Within HSE06, a zirconium-for-scandium substitution (Zr_Sc) in tetragonal La3ScZn4 (P4/mmm, tetragonal) (1 in 4) is found to have a density of states within about 0.4 eV of the Fermi level of 0.809 states/eV per atom.
Within HSE06, trigonal Ca3Fe2O9Ru (P-3m1, trigonal) is found to have a density of states within about 0.4 eV of the Fermi level of 0.086 states/eV per atom, a spin polarisation near the Fermi level of 48.66 % and a largest spin moment on one atom of 3.825 μB.
Within PET-OMat-S (machine-learned potential), IrCo4 (I4/mmm) is found to have a bulk modulus of 181 GPa.
Within r2SCAN, the (110) face of tetragonal RuZnZr2 (P4/mmm, tetragonal) (4.6 Å film) is found to have a mean distance to the nearest neighbour of 2.670 Å, a distance between the film's outermost nuclei of 2.357 Å and a shortest distance between two atoms of 2.611 Å.
orthorhombic Cr3MnRuV3 (Pmmm, orthorhombic) was studied in HSE06, where its calculated band gap equals 0.00 eV.
Within PBEsol, monoclinic Ge2MgNa4Se6 (C2, monoclinic) is found to have a volume of 23.9 Å³ per atom.
Within HSE06, a chlorine-for-sulfur substitution (Cl_S) (site 2 of 3) in triclinic Hg2S3Se3Zn4 (P1, triclinic) (1 in 6) is found to have a substitution energy of 0.81 eV.
Within PBEsol, a neutral vacant tin site (Va_Sn) (next to 2 Si and 2 Sn) in triclinic GeSi3Sn4 (P1, triclinic) (32-atom cell, from the pure elements) is found to have a defect formation energy of 1.19 eV.
Within HSE06, a neutral Se vacancy in In4HgSeTe2 (P2/m) (32-atom cell, from the pure elements) (remark: doubtful: it includes the strain energy of another functional's geometry) is found to have a defect formation energy of 1.36 eV.
Within PBEsol, Li substituting for Cu (next to 8 Cu and 4 Ni) in NiCu3 (P4/mmm) (1 in 24) is found to have a substitution energy of -0.03 eV.
Within PET-MAD-S 1.6 (machine-learned potential), rhombohedral Ag2Al3 (R-3m, rhombohedral) is found to have a volume of 16.4 Å³ per atom.
Within SCAN, a sulfur-for-selenium substitution (S_Se) (site 2 of 2) in orthorhombic magnesium selenide (MgSe) (Pmmn, orthorhombic) (8.33% S) is found to have a calculated widest gap near the Fermi level of 3.193 eV and a calculated gap between filled and empty levels of 3.193 eV. In experiments on undoped MgSe (zincblende, F-43m), the band gap is 4.0 eV.
A palladium-for-nickel substitution (Pd_Ni) in wolframite-type nickel(II) molybdate (1 in 4) was studied in r2SCAN (remark: doubtful: a missing or small moment may come from starting with too little spin, or none), where its net spin moment of the cell equals 6.015 μB.
hexagonal BCNb (P-6m2, hexagonal) was studied in HSE06, where its energy of formation equals -0.25 eV per atom.
A freestanding sheet of monoclinic AsP3 (Pm, monoclinic) (3 layers) was studied in SCAN+rVV10 (remark: doubtful), where its electron affinity equals 4.14 eV.
A sodium-for-zirconium substitution (Na_Zr) in tetragonal zirconium monosulfide (ZrS) (P4/nmm, tetragonal) (1 in 16) was studied in HISS, where its density of states within about 0.4 eV of the Fermi level equals 0.408 states/eV per atom.